formula; case; theory; remark; result
C–Sr pair (neutral atoms, isolated); lowest state found, referenced to the free atoms; scalar-relativistic LDA; not checked against measurements; "two-body interaction energy at 0.4 Å separation 948.8 eV; two-body interaction energy at 0.45 Å separation 686.8 eV; two-body interaction energy at 0.5 Å separation 509.6 eV; two-body interaction energy at 0.6 Å separation 298.3 eV; two-body interaction energy at 0.7 Å separation 181.7 eV; two-body interaction energy at 0.8 Å separation 110.3 eV"
formerly bare AlN(10-10) after exchanging 3.2 N per nm² for Br at 3 Br per N; reaction N(surface) + 3 HBr(g) → 3 Br(surface) + NH3(g), in-plane supercell area: 0.93 nm2; rev-vdW-DF2//r2SCAN+rVV10; "not checked against measurements; a rebuilt layer, which a real surface needn't reach"; "mean ΔE_rxn from zero up to this coverage -3.56 eV; mean ΔE_rxn from 2.2 nm⁻² up to this coverage -1.70 eV"